First-principles data

PBEsol on HSE06 geometries gives interstitial Ir (Ir_i) in m-HfO2 (0 charge state, S = 1/2, symmetry close to C1) (remark: this charge is never the stable one) a total spin population on the Hf atoms of 0.11 electrons, a total spin population on the Ir atoms of 0.50 electrons and a total spin population on the O atoms of 0.39 electrons.